First-principles data

At the PBEsol on HSE06 geometries level, Ni on Si's site in diamond cubic Si (Fd-3m) (charge -1, spin 1/2, about Cs symmetry, nucleus: Si with 4 Si at 2.35 to 2.36 Å, 3.85 Å from the atom with the most spin, mean of 2 alike) (remark: not the lowest state that a search found; the ground state is unsure; the isotropic part lacks core polarization) shows an isotropic ²⁹Si hyperfine coupling a of -25.8 MHz and an axial ²⁹Si hyperfine coupling b (A∥ = a + 2b) of -3.47 MHz.

At the HSE06 on r2SCAN geometries level, an O atom (bonded to 3 In and 1 Zn; 3.65 Å from the defect) at an O vacancy holding one H (charge -1; as H on metal; the missing O was bonded to 3 In and 1 Ga; nearest metals In at 1.6 Å, In at 1.7 Å, In at 2.5 Å, In at 3.3 Å and In at 3.4 Å) in a-InGaZnO (In:Ga:Zn = 4:1:1) (remark: such values missed their lab check; a learned potential made the glass; it may ionize in a larger cell; metals trap two of the electrons, and in HSE06 such forms are almost never as stable as charge +1) shows a quadrupole coupling C_Q of ¹⁷O of 2.69 MHz.

According to r2SCAN on HSE06 geometries, antisite oxygen on the nitrogen sublattice in sinoite (Si2N2O) (charge 0, spin 1/2, about C1 symmetry, nucleus: O with 2 Si at 1.62 Å, 3.78 Å from the atom with the most spin) (remark: this charge is never the stable one; in a test radical the isotropic part was over 25% off the all-electron value) has an isotropic ¹⁷O hyperfine coupling a of -3.16 MHz and an axial ¹⁷O hyperfine coupling b (A∥ = a + 2b) of -0.19 MHz.

According to RPBE//rev-vdW-DF2, CH2CH on the (111) surface of molybdenum (remark: the same calculation in rev-vdW-DF2 missed its lab check) has a formation energy (against CH4(g) and H2(g)) of 2.02 eV.